Calculated properties

rock-salt BaTe (Fm-3m), (210) surface, ending in BaTe over BaTe, from the bulk band edges; r2SCAN+rVV10; electron affinity: 2.68 eV [experiment: BaTe (cubic, Fm-3m): electron affinity = 1.43 eV (298 K)]